Simulation summary

## tetragonal tungsten silicide(001) surface, 15.7 Å thick film
PBEsol results
surface energy γ: 2.8 J m-2

## Si5CGe4 [R3m]
PBEsol results
cell length a: 3.763 Å
c-axis lattice parameter: 46.37 Å
ρ: 3.880 g/cc
mean NN distance: 2.242 Å
shortest interatomic distance: 1.898 Å

## cubic ordered GeTe₀.₂₅S₀.₇₅ [Pm-3m, no. 221]
PET-MAD-S 1.6 (machine-learned potential) results
arithmetic mean of the Voigt and Reuss shear moduli: 33.48 GPa
E_VRH: 84.63 GPa
ω_max(Γ) of the simulation cell: 142.8 cm⁻¹
ν (Hill average): 0.264
longitudinal sound velocity v_l (polycrystalline): 4.626 km/s
shear sound speed (polycrystalline): 2.620 km/s

## FeB4 [Pnnm], (010) surface, 13.2 Å film
PBEsol results
magnetic moment per atom: 0.0 μB per atom